With RPBE//rev-vdW-DF2, we obtain for SiH3CH3* → SiH2CH3* + H* on Si-terminated IrSi(011) (b < a < c) with 5.1 F nm⁻² preadsorbed (1.57 nm² cell) (remark: not checked against measurements; it may split as it lands) an energy change of the surface reaction, each species adsorbed on its own of -1.33 eV.

With HSE06-D3(BJ)//r2SCAN+rVV10 with a ωB97M-V cluster correction, we obtain for the reaction O-H* + O-GeMe3* → (O)2GeMe2* + CH4 (later ligand exchange; following O-H* + GeMe4 → O-GeMe3* + CH4; the grafted Ge is bonded to one O of the surface) on SiO2 (amorphous, OH coverage 4.1 nm⁻²) (1.45 nm² cell) (remark: not checked against measurements; one patch of a glass that a learned potential made) a reaction energy ΔE with the products at infinite separation of -0.18 eV, a reaction energy to the adsorbed products, before desorption of -0.30 eV and an energy required to desorb the gaseous product of 0.12 eV.

Calculations on CH2CH2CO(ads) → CHCH2CO(ads) + H(ads) on the Ir(100) surface with r2SCAN+rVV10//rev-vdW-DF2 (remark: not checked against measurements) yield an energy change of the surface reaction, each species adsorbed on its own of -0.30 eV.

Calculations on the reaction SiH3* → SiH2* + H* (further dissociation; following SiH4 → SiH3* + H*; the grafted Si is bonded to three Cu of the surface) on bare Cu(111) facet (0.88 nm² cell) with RPBE//r2SCAN+rVV10 (remark: not checked against measurements) yield a reaction energy (negative = exothermic) of 0.36 eV and a ΔE_rxn, product at the best site found of 0.22 eV.